First-principles data

SrGe2As2, neutral missing Ge atom (V_{Ge}) in a sheet, 35-atom simulation cell, with respect to the elemental phases by MACE-MPA-0 (machine-learned potential) -> E_f 0.19 eV
Ge6S3SeTe2 (P1), neutral missing S atom (V_{S}) (5-fold site), 24-atom simulation cell, with respect to the elemental phases by PET-OMat-S (machine-learned potential) (remark: doubtful) -> E_f 1.77 eV
Rh3ScC (Pm-3m), neutral B interstitial (B_{i}), 35-atom simulation cell, with respect to the elemental phases by TM (remark: doubtful: it includes the strain energy of another functional's geometry) -> E_f 1.87 eV
ordered MoSe1.5Te0.5 (R3m), neutral Mo-on-Te antisite (Mo_{Te}), 24-atom simulation cell, with respect to the elemental phases by rev-vdW-DF2 -> E_f 3.98 eV
double perovskite InNaRb2F6, neutral F interstitial (F_{i}), 30-atom simulation cell, with respect to the elemental phases by SevenNet-0 (machine-learned potential) -> E_f 0.16 eV
ordered In0.5Al2.5N2P (Cm), neutral O interstitial (O_{i}), 36-atom simulation cell, with respect to the elemental phases by r²SCAN -> E_f -2.20 eV
Ge3Si2 (I41/amd), neutral H interstitial, 30-atom cell, Si-rich by rSCAN (remark: doubtful: it includes the strain energy of another functional's geometry) -> E_f 1.67 eV
InIr7 (Fm-3m), neutral missing Ir atom (V_{Ir}) (next to 2 In and 10 Ir), Ir-rich limit, 32-atom supercell by optB88-vdW (remark: doubtful: it includes the strain energy of another functional's geometry) -> E_f 1.08 eV
Zn4CdMgS6 (P3m1), neutral missing S atom (V_{S}) (site 4 of 6), 36-atom simulation cell, with respect to the elemental phases by r²SCAN+D3(BJ)-ATM -> E_f 4.44 eV
Sn2Ge3SeTe4 (Cm), neutral Te vacancy (site 3 of 4), 30-atom cell, from the pure elements by HSE06 (remark: doubtful: it includes the strain energy of another functional's geometry) -> E_f 2.19 eV
SnVS3Te (P3m1), neutral S-on-Sn antisite (S_{Sn}), 24-atom simulation cell, with respect to the elemental phases by r²SCAN (remark: doubtful: it includes the strain energy of another functional's geometry) -> E_f 3.22 eV
InSbSSe2, neutral Se vacancy (next to 3 Sb) in a sheet, 35-atom cell, from the pure elements by SCAN+rVV10 (remark: doubtful: it includes the strain energy of another functional's geometry) -> E_f 1.66 eV
Ge2STe (Cc), neutral Li interstitial, 32-atom cell, from the pure elements by PBEsol -> E_f -0.37 eV
Ta4Al5 (I4/mmm), neutral Ta vacancy, 27-atom cell, Ta-rich by HSE06 (remark: doubtful: it includes the strain energy of another functional's geometry) -> E_f 2.39 eV
ordered In0.125Ga0.875As0.375Sb0.625 (Pm), neutral missing As atom (V_{As}) (site 2 of 3), 32-atom simulation cell, with respect to the elemental phases by PET-OMat-S (machine-learned potential) -> E_f 2.23 eV
Sc2Te (I4/mmm), neutral Sc-on-Te antisite (Sc_{Te}), Sc-rich limit, 30-atom supercell by PBEsol -> E_f 1.59 eV
Sn2CaBa3O9 (P-3m1), neutral missing Ba atom (V_{Ba}) (site 2 of 2), 30-atom simulation cell, with respect to the elemental phases by r²SCAN+D3(BJ) -> E_f 10.67 eV
CdNi4Lu (F-43m), neutral He interstitial (He_{i}), 24-atom simulation cell, with respect to the elemental phases by BEEF-vdW (remark: doubtful: it includes the strain energy of another functional's geometry) -> E_f 4.15 eV
Al2Ga5Sb7 (P1), neutral Sb-on-Ga antisite (Sb_{Ga}) (site 2 of 3), 28-atom simulation cell, with respect to the elemental phases by LDA (remark: doubtful: it includes the strain energy of another functional's geometry) -> E_f 1.59 eV
ordered In0.5Al0.5P0.25As0.75 (P3m1), neutral P-on-In antisite (P_{In}) (site 2 of 2), 32-atom simulation cell, with respect to the elemental phases by AM05 (remark: doubtful: it includes the strain energy of another functional's geometry) -> E_f 1.73 eV
InPd6Sb (P-6m2), neutral missing Pd atom (V_{Pd}) (site 1 of 2), 24-atom simulation cell, with respect to the elemental phases by MACE-MPA-0 (machine-learned potential) -> E_f 0.87 eV
Sn3ZnMgO8 (Cm), neutral missing Sn atom (V_{Sn}) (site 1 of 2), 26-atom simulation cell, with respect to the elemental phases by MACE-MPA-0 (machine-learned potential) -> E_f 9.75 eV
Co3Rh3WTi (P-4m2), neutral Rh-on-Ti antisite (Rh_{Ti}), 32-atom simulation cell, with respect to the elemental phases by r²SCAN -> E_f 3.41 eV
Nb2Co2GaBi (I-42d), neutral Ga vacancy, 24-atom cell, from the pure elements by MACE-MPA-0+D3(BJ) (machine-learned potential) -> E_f 4.31 eV